- Mg4InSbTe4 (Imm2): a search for surface states (r²SCAN) (remark: may differ on a face or cut of like energy) calculated extent of unoccupied surface states into the band gap 0.05 eV, calculated band gap narrowing due to occupied surface states 0.00 eV, calculated combined extension of occupied and unoccupied surface states into the gap 0.05 eV
- Cd1 Cu2 Ge1 S3 Se1 (#8): a search for surface states (r²SCAN) (remark: may differ on a face or cut of like energy; a learned potential puts a cut that couldn't be used 0.15 J/m² lower) calculated extent of unoccupied surface states into the band gap 0.00 eV, calculated band gap narrowing due to occupied surface states 0.02 eV, calculated combined extension of occupied and unoccupied surface states into the gap 0.02 eV
- Al1 In1 N2 (#33): a search for surface states (r²SCAN) (remark: may differ on a face or cut of like energy) calculated extent of unoccupied surface states into the band gap 0.22 eV, calculated band gap narrowing due to occupied surface states 0.46 eV, calculated combined extension of occupied and unoccupied surface states into the gap 0.68 eV
- H1 O4 P1 Sr1 (#19): a search for surface states (r²SCAN) calculated extent of unoccupied surface states into the band gap 0.21 eV, calculated band gap narrowing due to occupied surface states 0.30 eV, calculated combined extension of occupied and unoccupied surface states into the gap 0.51 eV
- hexagonal InGaO3 (P63/mmc): a search for surface states (r²SCAN) calculated extent of unoccupied surface states into the band gap 0.16 eV, calculated band gap narrowing due to occupied surface states 0.57 eV, calculated combined extension of occupied and unoccupied surface states into the gap 0.73 eV
- Ag1 Au1 Ge1 Ra1 S4 (#4): a search for surface states (r²SCAN) calculated extent of unoccupied surface states into the band gap 0.00 eV, calculated band gap narrowing due to occupied surface states 0.00 eV, calculated combined extension of occupied and unoccupied surface states into the gap 0.00 eV
- defect chalcopyrite CdAl2Te4: a search for surface states (r²SCAN+rVV10) (remark: may differ on a face or cut of like energy) calculated extent of unoccupied surface states into the band gap 0.00 eV, calculated band gap narrowing due to occupied surface states 0.66 eV, calculated combined extension of occupied and unoccupied surface states into the gap 0.66 eV
- Ga1 H4 In1 P4 Zn1 (#82): a search for surface states (r²SCAN) calculated extent of unoccupied surface states into the band gap 0.00 eV, calculated band gap narrowing due to occupied surface states 0.08 eV, calculated combined extension of occupied and unoccupied surface states into the gap 0.08 eV
- CaScAl3O7 (Cc): a search for surface states (r²SCAN) (remark: a learned potential puts a cut that couldn't be used 0.14 J/m² lower) calculated extent of unoccupied surface states into the band gap 0.60 eV, calculated band gap narrowing due to occupied surface states 1.37 eV, calculated combined extension of occupied and unoccupied surface states into the gap 1.98 eV
- MgHg2Se2S (Cmc21): a search for surface states (r²SCAN+rVV10) calculated extent of unoccupied surface states into the band gap 0.00 eV, calculated band gap narrowing due to occupied surface states 0.00 eV, calculated combined extension of occupied and unoccupied surface states into the gap 0.00 eV
- As1 Cl1 O4 Sr2 (#14): a search for surface states (r²SCAN) (remark: may differ on a face or cut of like energy) calculated extent of unoccupied surface states into the band gap 0.06 eV, calculated band gap narrowing due to occupied surface states 0.00 eV, calculated combined extension of occupied and unoccupied surface states into the gap 0.06 eV
- inverse spinel Mg2TiO4 (Imma): a search for surface states (r²SCAN) (remark: may differ on a face or cut of like energy) calculated extent of unoccupied surface states into the band gap 0.07 eV, calculated band gap narrowing due to occupied surface states 0.69 eV, calculated combined extension of occupied and unoccupied surface states into the gap 0.76 eV